First-principles data

## Ni12B3P (No. 6)
PBEsol results
incompressibility: 246 GPa